Relaxed structures from a DFT study of these cases:
- C on O's site with added H near the interface of amorphous Al2O3 on amorphous InGa3Zn2O8
- C on O's site near the interface of amorphous Al2O3 on amorphous InGa3Zn2O8

They can include metastable forms and reference structures, such as a clean host or a free molecule. Learned potentials proposed many of the starting structures, and made any amorphous part.

A periodic cell (Al52CGa30In10O157Zn20, charge +4), relaxed in HSE06:
270
Lattice="11 0 0 0 11 0 0 0 25.3497" pbc="T T T"
Ga 8.452 3.806 0.078
O 7.855 9.32 0.248
O 0.366 10.015 0.22
In 2.559 3.893 0.29
Zn 7.259 0.227 0.518
Zn 3.683 0.776 0.673
O 9.085 5.46 0.761
Ga 9.642 9.213 0.815
Ga 5.63 5.09 1.014
In 0.004 6.248 1.041
Ga 3.242 7.253 1.008
O 3.789 5.504 1.055
O 6.369 6.955 1.094
O 5.787 3.148 1.21
O 1.5 7.81 1.253
Zn 10.929 2.945 1.545
O 8.997 2.893 1.573
O 0.418 1.056 1.713
O 3.002 2.375 1.662
Zn 1.41 10.045 1.867
O 3.249 10.435 2.018
O 9.116 10.548 2.127
O 6.403 0.445 2.24
Zn 8.335 6.539 2.179
O 9.92 7.858 2.172
O 0.626 4.603 2.258
Ga 6.165 2.187 2.698
O 4.102 7.83 2.668
O 5.896 5.306 2.956
Ga 5.804 7.149 3.046
Ga 10.284 0.553 3.135
Zn 8.813 3.786 3.251
In 7.465 10.029 3.348
Ga 2.902 2.115 3.425
O 7.442 7.944 3.399
Ga 4.021 9.689 3.432
O 0.447 9.933 3.639
Ga 10.714 8.167 3.787
O 8.89 5.565 3.88
O 4.73 2.478 3.982
O 7.351 2.745 3.958
Ga 0.902 4.89 3.997
O 0.973 6.801 4.025
O 10.079 2.077 4.164
Zn 4.764 4.417 4.151
Zn 2.833 7.151 4.3
O 5.582 9.932 4.332
O 1.972 3.337 4.409
O 3.095 0.639 4.588
O 8.685 10.9 4.854
O 3.219 8.901 4.973
O 3.456 5.455 5.095
Zn 1.789 10.249 5.066
Ga 8.07 1.655 5.221
O 5.755 7.195 5.172
In 7.873 6.651 5.31
O 9.72 8.096 5.353
Ga 4.66 1.23 5.561
O 0.361 4.718 5.765
Zn 10.583 2.91 5.875
Ga 5.356 8.924 5.928
O 6.46 1.137 6.092
In 2.375 4.011 6.431
Zn 10.609 6.408 6.404
Zn 4.482 6.332 6.527
O 8.863 2.535 6.615
In 9.092 9.728 6.552
O 0.611 10.356 6.612
O 3.938 2.536 6.769
O 6.169 5.084 6.825
O 4.636 10.581 6.839
O 7.029 9.238 6.859
O 8.836 6.217 7.089
O 1.073 7.169 7.331
O 0.946 2.628 7.421
Zn 1.382 0.777 7.618
O 4.648 8.038 7.601
Ga 6.483 10.903 7.57
Ga 0.775 8.88 7.728
O 3.194 5.38 7.861
C 6.166 4.73 8.017
O 8.437 0.117 8.135
O 10.043 9.068 8.442
Ga 3.854 9.834 8.379
Ga 4.297 1.961 8.466
In 8.05 2.264 8.47
O 7.188 4.252 8.625
O 3.04 0.625 8.726
Zn 8.971 5.287 8.744
O 6.047 1.408 8.752
O 2.235 9.112 8.791
Zn 2.239 6.863 8.885
Ga 4.504 4.913 9.078
Ga 0.278 2.815 9.182
In 5.906 7.904 9.309
O 9.578 3.412 9.389
O 5.504 9.937 9.406
O 0.154 0.865 9.493
Ga 9.5 10.922 9.749
O 4.14 3.247 9.768
Ga 9.401 7.992 9.841
O 1.44 4.011 9.943
O 7.701 7.276 9.889
O 10.075 6.316 10.008
O 4.538 6.462 10.082
Zn 1.885 0.061 10.284
O 8.212 1.159 10.487
Zn 6.229 0.501 10.579
O 1.806 6.926 10.761
Ga 2.78 3.324 11.036
O 9.652 9.492 10.974
In 0.421 5.421 11.271
O 2.858 9.78 11.283
O 2.238 1.649 11.492
In 9.093 2.598 11.783
Zn 7.74 6.303 11.771
Ga 4.295 6.377 11.947
Ga 2.054 8.315 11.975
O 5.215 1.023 12.103
O 10.86 3.564 12.107
O 8.111 4.471 12.145
O 3.49 4.651 12.11
O 5.976 7.059 12.287
Zn 3.633 0.027 12.568
O 10.215 0.986 12.817
Ga 0.995 1.377 12.89
O 8.406 7.856 12.911
Ga 9.761 9.117 12.88
O 3.374 7.522 13.048
O 0.501 8.324 13.035
O 0.531 5.646 13.335
Ga 6.123 1.835 13.467
O 1.942 10.937 13.545
O 7.97 2.068 13.604
Ga 6.681 8.267 13.581
O 5.955 3.652 13.681
Zn 4.09 4.086 13.837
O 6.502 10.06 13.807
Al 0.105 4.036 13.921
Al 7.771 4.095 13.858
O 1.336 2.734 14.007
Al 0.635 7.056 14.328
O 9.656 10.002 14.48
Ga 9.383 0.91 14.623
O 9.457 3.971 14.608
O 7.453 5.615 14.797
Al 3.691 7.501 14.914
O 4.173 5.703 15.012
O 5.749 7.603 15.102
O 3.389 9.303 15.128
O 5.472 1.352 15.16
Al 2.008 10.431 15.213
O 2.043 6.796 15.292
O 10.281 7.263 15.382
Al 6.439 10.837 15.366
O 3.271 3.416 15.532
Al 5.843 5.784 15.659
Al 1.465 2.49 15.815
O 0.796 4.274 15.792
Al 8.722 6.482 15.787
O 8.03 0.373 15.938
O 10.523 1.891 15.864
Al 2.487 5.119 15.856
Al 9.937 8.974 15.993
O 2.288 0.938 16.054
O 8.247 8.218 16.102
O 0.671 9.611 16.065
Al 4.773 2.693 16.214
Al 9.794 3.533 16.404
O 5.816 4.121 16.504
O 5.745 9.784 16.567
Al 6.603 8.204 16.768
Al 4.084 9.342 16.774
O 8.114 2.852 16.981
O 9.013 5.157 16.952
O 4.05 7.614 16.981
O 6.725 6.362 17.194
Al 7.345 4.4 17.391
Al 8.022 1.198 17.511
O 2.6 5.287 17.591
O 4.338 1.922 17.69
O 2.912 10.169 17.657
O 1.589 2.565 17.755
Al 1.16 9.585 17.801
Al 2.714 1 17.921
O 10.256 9.099 18.14
O 10.371 3.456 18.215
Al 2.916 6.945 18.157
O 1.456 7.922 18.281
O 6.594 0.613 18.363
Al 1.314 4.3 18.412
O 9.433 0.806 18.501
O 6.929 8.518 18.488
O 0.974 0.202 18.581
Al 10.992 1.795 18.558
O 0.239 5.668 18.763
Al 7.346 6.824 18.949
Al 9.547 5.023 18.998
Al 10.832 7.406 19.024
O 7.575 4.747 19.113
O 9.088 6.825 19.078
Al 5.17 1.538 19.224
Al 6.47 10.053 19.386
Al 9.549 10.245 19.372
O 3.438 0.901 19.692
O 3.621 6.764 19.74
O 4.833 9.322 19.676
O 2.147 4.169 20.043
O 0.605 1.899 20.245
O 5.977 2.898 20.158
O 6.107 6.448 20.159
O 8.046 10.043 20.248
Al 1.138 0.141 20.466
Al 6.238 4.692 20.537
O 5.754 0.427 20.632
O 2.235 9.696 20.621
Al 5.023 7.818 20.662
Al 3.901 10.453 20.691
O 9.807 4.71 20.762
Al 3.098 5.485 20.809
O 0.224 7.493 20.751
O 10.568 10.35 20.768
Al 1.525 2.981 21.219
Al 6.617 1.76 21.453
O 4.53 4.687 21.518
Al 0.198 5.764 21.531
Al 1.835 8.114 21.546
O 6.309 8.586 21.738
O 8.314 2.212 21.862
O 1.938 6.252 21.851
O 3.732 8.071 21.944
Al 7.734 9.515 21.915
Al 8.857 3.956 22.034
O 7.271 4.811 22.049
O 2.89 2.386 22.217
O 1.163 0.406 22.268
O 0.68 4.003 22.308
O 4.048 10.84 22.535
Al 10.769 10.183 22.564
Al 4.283 3.353 22.652
O 9.262 9.029 22.688
O 7.236 0.036 22.88
O 5.745 2.39 22.851
Al 2.639 0.798 23.032
O 10.265 5.969 23.03
O 0.979 8.861 23.034
Al 8.565 1.325 23.419
Al 6.761 5.724 23.483
Al 9.506 7.452 23.504
Al 5.527 10.741 23.535
Al 4.359 7.978 23.55
O 10.083 0.492 23.83
O 9.362 3.645 23.759
Al 0.078 4.253 23.908
O 5.346 6.606 23.933
O 7.842 7.053 23.941
O 5.505 9.147 24.321
O 4.177 3.46 24.408
O 2.235 0.673 24.71
Al 5.847 2.601 24.744
O 3.006 8.088 24.704
O 7.642 1.911 24.82
O 6.739 4.471 24.796
Al 1.185 8.516 24.777
O 5.311 0.818 24.948
O 1.143 5.254 24.938
O 0.573 2.757 24.988
O 10.431 7.839 24.961
Al 6.739 8.01 24.997
Al 0.487 0.892 25.125

A periodic cell (Al52CGa30In10O157Zn20, charge +3, net moment 1 μB), relaxed in HSE06:
270
Lattice="11 0 0 0 11 0 0 0 25.3497" pbc="T T T"
Ga 8.446 3.819 0.077
O 7.869 9.334 0.225
O 0.365 10.013 0.21
In 2.553 3.901 0.297
Zn 7.329 0.255 0.552
Zn 3.684 0.777 0.671
O 9.079 5.476 0.743
Ga 9.649 9.215 0.812
Ga 5.621 5.1 1.009
O 3.781 5.511 1.042
In 0.003 6.246 1.037
Ga 3.24 7.266 1.014
O 6.352 6.964 1.071
O 5.776 3.155 1.202
O 1.49 7.797 1.232
O 8.988 2.904 1.565
Zn 10.923 2.934 1.563
O 0.397 1.043 1.708
O 2.99 2.372 1.655
Zn 1.391 10.114 1.873
O 3.247 10.414 1.984
O 9.092 10.576 2.092
O 6.397 0.462 2.232
O 0.636 4.598 2.241
Zn 8.332 6.54 2.178
O 9.918 7.867 2.162
Ga 6.155 2.202 2.696
O 4.095 7.833 2.664
O 5.888 5.315 2.941
Ga 5.795 7.159 3.055
Ga 10.246 0.559 3.157
Zn 8.841 3.779 3.267
In 7.452 10.041 3.346
Ga 2.902 2.129 3.424
O 7.439 7.959 3.368
Ga 3.995 9.703 3.432
O 0.423 9.948 3.633
Ga 10.716 8.168 3.78
O 7.346 2.765 3.949
O 8.886 5.573 3.867
O 4.727 2.489 3.98
Ga 0.9 4.891 3.987
O 0.974 6.8 3.994
O 10.117 2.143 4.117
Zn 4.776 4.428 4.163
Zn 2.827 7.153 4.305
O 5.57 9.931 4.316
O 1.98 3.353 4.403
O 3.095 0.629 4.554
O 8.717 10.953 4.799
O 3.188 8.911 4.959
O 3.46 5.464 5.098
O 5.76 7.197 5.149
Zn 1.766 10.258 5.074
Ga 8.031 1.676 5.229
In 7.886 6.671 5.31
O 9.714 8.103 5.338
Ga 4.643 1.221 5.562
O 0.357 4.731 5.753
Zn 10.579 2.918 5.869
Ga 5.374 8.927 5.919
O 6.448 1.129 6.078
In 2.37 4.021 6.435
Zn 10.608 6.412 6.415
Zn 4.482 6.34 6.528
In 9.122 9.766 6.527
O 8.851 2.556 6.6
O 0.58 10.362 6.614
O 3.929 2.533 6.764
O 6.161 5.078 6.813
O 7.052 9.255 6.814
O 4.634 10.58 6.825
O 8.835 6.225 7.094
O 1.06 7.182 7.343
O 0.935 2.641 7.414
Zn 1.375 0.786 7.62
O 4.668 8.041 7.582
Ga 6.491 10.901 7.575
Ga 0.765 8.894 7.749
O 3.19 5.391 7.867
C 6.161 4.73 8.008
O 8.439 0.134 8.111
Ga 3.86 9.835 8.371
Ga 4.299 1.96 8.464
In 8.058 2.271 8.472
O 10.039 9.1 8.485
O 7.187 4.261 8.614
O 3.043 0.623 8.726
O 6.052 1.419 8.744
Zn 8.97 5.301 8.754
O 2.246 9.101 8.793
Zn 2.239 6.876 8.893
Ga 4.506 4.918 9.075
Ga 0.275 2.817 9.18
In 5.929 7.904 9.297
O 9.576 3.423 9.399
O 5.524 9.943 9.385
O 0.159 0.87 9.499
Ga 9.509 10.897 9.732
O 4.147 3.25 9.767
O 7.714 7.249 9.91
Ga 9.41 7.989 9.868
O 1.444 4.003 9.953
O 10.1 6.316 10.015
O 4.554 6.463 10.085
Zn 1.877 0.051 10.275
O 8.221 1.145 10.486
Zn 6.248 0.497 10.572
O 1.834 6.917 10.783
Ga 2.79 3.317 11.033
O 9.654 9.487 11.009
In 0.436 5.414 11.277
O 2.857 9.781 11.289
O 2.258 1.641 11.507
In 9.096 2.587 11.773
Zn 7.738 6.29 11.775
Ga 4.289 6.379 11.941
Ga 2.058 8.317 11.986
O 5.229 1.024 12.102
O 10.861 3.558 12.119
O 3.49 4.647 12.117
O 8.113 4.459 12.159
O 5.976 7.035 12.315
Zn 3.627 0.052 12.545
O 10.218 0.989 12.841
Ga 0.998 1.375 12.891
O 8.412 7.832 12.944
Ga 9.76 9.105 12.892
O 3.38 7.52 13.062
O 0.51 8.32 13.057
O 0.543 5.637 13.348
Ga 6.13 1.827 13.47
O 7.975 2.068 13.621
Ga 6.684 8.254 13.587
O 1.946 10.936 13.552
O 5.957 3.643 13.705
Zn 4.093 4.084 13.836
O 6.511 10.047 13.819
Al 0.106 4.028 13.921
Al 7.776 4.08 13.867
O 1.334 2.727 14.02
Al 0.644 7.048 14.337
O 9.657 9.993 14.494
Ga 9.389 0.905 14.63
O 9.465 3.972 14.624
O 7.457 5.598 14.817
Al 3.696 7.495 14.919
O 4.175 5.695 15.025
O 5.754 7.593 15.116
O 3.392 9.295 15.143
O 5.477 1.342 15.167
Al 2.013 10.424 15.214
O 2.049 6.79 15.308
O 10.291 7.253 15.395
Al 6.443 10.828 15.372
O 3.274 3.408 15.537
Al 5.845 5.774 15.667
Al 1.467 2.483 15.822
O 0.802 4.267 15.812
Al 8.731 6.472 15.787
O 8.033 0.368 15.947
O 10.527 1.884 15.884
Al 2.494 5.111 15.863
Al 9.942 8.965 15.999
O 2.29 0.93 16.062
O 8.254 8.204 16.117
O 0.677 9.606 16.071
Al 4.777 2.685 16.214
Al 9.801 3.53 16.411
O 5.814 4.113 16.518
O 5.75 9.777 16.576
Al 6.605 8.194 16.774
Al 4.089 9.336 16.786
O 8.119 2.851 16.99
O 9.017 5.155 16.966
O 4.056 7.609 16.995
O 6.722 6.351 17.207
Al 7.346 4.399 17.396
Al 8.023 1.195 17.515
O 2.606 5.279 17.599
O 4.34 1.915 17.691
O 2.917 10.165 17.668
O 1.594 2.558 17.763
Al 1.166 9.582 17.804
Al 2.718 0.995 17.924
O 10.258 9.095 18.144
O 10.379 3.454 18.222
Al 2.914 6.94 18.16
O 1.458 7.92 18.284
O 6.596 0.608 18.367
Al 1.304 4.298 18.404
O 9.436 0.805 18.503
O 6.929 8.51 18.495
O 0.974 0.197 18.584
Al 10.995 1.79 18.555
O 0.233 5.673 18.742
Al 9.547 5.024 18.994
Al 7.343 6.816 18.956
Al 10.831 7.404 19.024
O 7.577 4.742 19.119
O 9.085 6.825 19.091
Al 5.172 1.532 19.224
Al 6.468 10.045 19.391
Al 9.553 10.245 19.371
O 3.437 0.899 19.695
O 3.612 6.763 19.747
O 4.825 9.319 19.667
O 2.127 4.175 20.044
O 0.602 1.893 20.246
O 5.98 2.887 20.158
O 6.096 6.438 20.156
O 8.05 10.052 20.244
Al 1.139 0.138 20.468
Al 6.233 4.682 20.536
O 5.75 0.418 20.631
O 2.234 9.694 20.621
O 0.231 7.484 20.749
Al 5.02 7.816 20.656
Al 3.902 10.449 20.694
O 9.815 4.705 20.755
Al 3.091 5.481 20.811
O 10.57 10.344 20.769
Al 1.517 2.979 21.219
Al 6.617 1.747 21.458
O 4.522 4.672 21.503
Al 0.197 5.761 21.539
Al 1.837 8.113 21.547
O 6.318 8.588 21.707
O 8.313 2.217 21.853
O 1.939 6.248 21.863
O 3.731 8.081 21.938
Al 7.734 9.521 21.909
Al 8.858 3.964 22.03
O 7.27 4.812 22.043
O 2.885 2.384 22.212
O 1.163 0.402 22.269
O 0.673 3.998 22.312
O 4.05 10.841 22.537
Al 10.768 10.179 22.566
Al 4.278 3.351 22.652
O 9.258 9.028 22.684
O 5.743 2.394 22.848
O 7.23 0.046 22.865
Al 2.638 0.797 23.034
O 10.235 5.962 23.018
O 0.979 8.857 23.033
Al 8.569 1.342 23.416
Al 6.746 5.723 23.476
Al 9.491 7.449 23.503
Al 4.352 7.963 23.547
Al 5.528 10.74 23.545
O 10.078 0.494 23.823
O 9.355 3.63 23.754
Al 0.073 4.228 23.915
O 5.304 6.562 23.88
O 7.82 7.06 23.931
O 5.513 9.13 24.301
O 4.166 3.455 24.405
O 2.228 0.678 24.708
Al 5.839 2.598 24.745
O 3.009 8.095 24.701
O 7.638 1.911 24.816
O 6.736 4.473 24.79
Al 1.185 8.512 24.781
O 5.303 0.821 24.943
O 1.132 5.248 24.924
O 10.425 7.837 24.95
O 0.56 2.749 24.99
Al 6.755 8.032 25.006
Al 0.479 0.891 25.123

A periodic cell (Al52Ga30In10O158Zn20), relaxed in r2SCAN:
270
Lattice="11 0 0 0 11 0 0 0 25.3497" pbc="T T T"
Al 6.682 8.188 0.018
Ga 8.402 4.027 0.206
In 2.412 3.735 0.291
O 0.426 10.084 0.321
O 5.347 6.87 0.391
O 9.174 5.706 0.541
Zn 7.511 0.286 0.634
Ga 9.663 9.313 0.774
Zn 3.644 0.829 0.863
Ga 3.448 7.202 0.932
Ga 5.424 4.979 0.958
In 0.098 6.354 1.162
O 5.671 3.068 1.255
O 1.636 7.893 1.278
O 3.528 5.322 1.5
O 0.18 1.263 1.767
O 2.927 2.415 1.82
O 8.835 3.394 1.818
O 7.033 8.174 2.027
Zn 1.414 9.787 1.992
O 6.207 0.184 2.061
Zn 8.339 6.539 2.083
O 9.866 7.946 2.114
O 9.012 10.631 2.064
Zn 10.669 3.091 2.324
O 6.462 5.524 2.453
O 4.178 7.993 2.494
O 3.021 10.775 2.497
O 0.641 4.853 2.637
Ga 5.921 1.902 2.673
Ga 5.765 7.175 2.978
Ga 10.151 0.576 3.238
Zn 2.666 4.682 3.209
In 7.409 9.947 3.346
Zn 7.788 4.158 3.416
Ga 4.058 9.58 3.429
Ga 2.781 1.759 3.563
O 7.386 2.286 3.649
O 0.276 9.996 3.623
O 9.105 5.726 3.839
Ga 10.328 8.373 3.835
O 4.617 1.877 3.965
O 10.283 2.187 4.131
Ga 10.885 5.445 4.26
O 0.606 7.162 4.283
O 2.08 3.241 4.378
O 5.571 9.94 4.406
O 8.715 0.072 4.745
O 5.875 7.305 4.841
O 8.756 8.404 4.81
O 3.312 5.529 4.928
O 3.222 8.853 4.976
Zn 1.693 10.07 4.998
O 6.904 4.66 5.136
O 2.681 0.722 5.212
Zn 2.318 7.16 5.225
Ga 7.977 1.763 5.255
Zn 5.17 5.294 5.297
In 7.885 6.453 5.547
Ga 4.632 1.177 5.692
Zn 10.619 2.866 5.887
O 0.342 4.743 5.905
Ga 5.203 8.826 5.946
O 6.478 1.201 6.183
In 2.447 3.963 6.343
In 8.977 9.787 6.435
O 0.536 10.309 6.539
O 8.817 2.71 6.579
O 4.032 2.548 6.865
O 4.63 10.632 6.885
Zn 1.776 0.849 7.034
O 1.352 7.225 7.042
O 6.876 9.176 7
O 9.092 6.27 7.233
O 5.228 5.734 7.271
O 0.913 2.546 7.378
O 6.477 6.487 7.41
Zn 10.938 5.88 7.503
O 4.31 8.223 7.573
Ga 6.468 10.932 7.584
Ga 0.8 8.872 7.651
O 8.405 0.179 8.003
O 3.037 4.969 8.089
Zn 3.049 6.848 8.053
O 9.978 8.914 8.176
In 7.801 2.515 8.384
Zn 7.904 5.513 8.508
Ga 3.774 9.88 8.451
Ga 4.271 1.953 8.595
O 2.954 0.641 8.736
O 6.024 1.314 8.853
Ga 4.839 4.801 8.932
O 2.088 9.139 8.908
O 6.678 4.182 9.028
In 6.044 7.929 8.952
Ga 0.193 2.505 9.101
O 0.022 0.647 9.405
O 5.362 9.815 9.532
Ga 9.484 10.546 9.464
O 10.631 6.159 9.555
Ga 9.629 7.678 9.577
O 9.457 2.97 9.691
O 4.157 3.272 9.847
O 7.853 7.177 9.815
O 4.677 6.474 9.933
Zn 1.557 10.734 10.043
O 1.131 3.734 10.143
Zn 6.306 0.207 10.556
O 8.205 0.207 10.683
O 10.021 9.12 10.679
Ga 2.744 3.551 11.021
In 10.404 4.754 11.094
O 2.828 10.082 11.299
In 9.251 1.632 11.66
O 2.489 1.879 11.83
Ga 4.38 6.593 11.791
Zn 7.755 6.815 11.781
Zn 3.865 0.522 11.953
O 5.556 1.237 11.997
O 3.606 4.863 12.081
O 10.747 0.167 12.182
O 8.538 5.113 12.162
O 10.514 3.037 12.284
O 5.965 7.418 12.318
Ga 9.957 9.414 12.583
Ga 2.173 9.113 12.675
Ga 1.18 1.081 12.883
O 3.298 7.672 12.928
O 8.401 8.374 12.862
O 0.539 8.273 13.001
O 0.373 5.288 13.077
Ga 6.412 1.731 13.529
O 6.398 3.614 13.532
O 8.267 1.484 13.565
Ga 6.702 8.625 13.615
Zn 4.524 4.268 13.688
Al 7.966 4.466 13.711
O 2.008 10.63 13.779
Al 10.944 3.744 13.876
Al 0.594 6.754 13.961
O 6.312 10.377 13.982
O 0.973 2.308 14.174
O 9.799 10.1 14.437
O 4.633 5.986 14.619
O 9.338 3.801 14.675
Al 3.556 7.362 14.726
O 7.606 5.795 14.824
Ga 9.222 0.76 14.99
O 2.031 6.446 14.995
O 10.346 7.121 15.145
O 5.547 1.596 15.256
O 3.422 3.633 15.322
O 6.221 7.888 15.268
O 3.404 9.048 15.272
Al 2.159 10.317 15.542
Al 10.159 8.87 15.642
Al 6.232 10.991 15.608
Al 6.01 6.095 15.689
O 0.656 4.075 15.77
Al 2.265 4.896 15.836
Al 1.156 2.263 15.939
Al 8.821 6.536 15.915
O 2.319 0.972 16.117
O 7.898 0.281 16.207
O 10.366 1.763 16.168
O 0.675 9.553 16.235
Al 4.769 2.908 16.258
O 8.642 8.301 16.36
Al 9.69 3.497 16.493
O 5.821 4.356 16.52
O 5.684 9.815 16.764
Al 6.935 8.45 16.862
O 9.048 5.14 17.005
O 4.089 7.34 17.043
Al 4.127 9.076 16.965
O 8.026 2.845 17.112
O 6.946 6.51 17.25
Al 7.334 4.465 17.445
O 2.864 10.117 17.53
O 2.471 5.166 17.557
Al 7.949 1.206 17.74
O 4.332 2.069 17.742
O 1.526 2.549 17.805
Al 2.726 1.022 17.974
Al 1.119 9.537 18.015
Al 2.891 6.778 18.194
O 10.337 3.45 18.314
O 1.5 7.837 18.312
O 6.522 0.595 18.517
Al 1.217 4.257 18.521
O 7.072 8.629 18.621
O 10.414 9.108 18.619
O 1.001 0.239 18.653
O 9.404 0.812 18.657
Al 10.948 1.776 18.653
O 0.201 5.68 18.79
Al 7.365 6.895 19.039
Al 9.525 5.028 19.095
O 7.589 4.728 19.174
O 9.09 6.818 19.219
Al 10.838 7.411 19.164
Al 5.154 1.539 19.312
O 4.717 9.263 19.585
Al 9.526 10.279 19.587
O 3.422 0.87 19.693
Al 6.417 9.994 19.658
O 3.558 6.693 19.805
O 6.055 6.415 20.119
O 2.032 4.191 20.151
O 0.577 1.947 20.331
O 6.066 2.806 20.263
O 8.028 10.256 20.439
Al 1.104 0.199 20.577
Al 6.222 4.643 20.576
O 2.132 9.723 20.599
O 5.61 0.365 20.735
Al 4.963 7.77 20.659
O 9.841 4.712 20.841
Al 3.856 10.382 20.761
Al 3.057 5.456 20.914
O 0.246 7.459 20.881
O 10.526 10.484 20.971
Al 1.463 3.002 21.374
O 4.485 4.531 21.382
O 6.342 8.698 21.457
Al 6.622 1.606 21.639
Al 1.818 8.175 21.627
Al 0.191 5.792 21.703
O 3.702 8.306 21.9
O 8.319 2.245 21.966
O 1.975 6.286 22.009
Al 8.821 4.013 22.081
O 7.27 4.867 22.083
Al 7.694 9.601 22.06
O 1.169 0.507 22.369
O 2.864 2.466 22.364
O 0.645 4.07 22.454
O 3.958 10.865 22.618
Al 4.291 3.427 22.733
Al 10.737 10.272 22.724
O 9.218 9.033 22.795
O 7.038 0.096 22.893
O 5.732 2.454 22.945
O 10.104 5.965 23.126
O 5.122 6.418 23.072
O 1.002 8.981 23.084
Al 2.627 0.868 23.179
Al 6.642 5.793 23.496
Al 4.348 7.887 23.5
Al 8.771 1.715 23.624
Al 5.42 10.742 23.65
Al 9.347 7.456 23.698
O 9.311 3.571 23.839
O 10.092 0.586 23.981
Al 0.013 4.307 24.062
O 7.63 7.133 24.137
O 5.481 9.085 24.292
O 4.179 3.664 24.497
O 2.967 7.962 24.611
Al 5.826 2.575 24.817
O 6.695 4.513 24.819
Al 1.226 8.55 24.802
O 2.216 0.788 24.864
O 5.117 0.88 24.964
O 7.622 1.946 24.954
O 0.548 2.835 25.015
O 1.131 5.317 25.034
O 10.496 7.902 24.967
Al 0.463 1.021 25.341
O 7.98 9.478 25.33
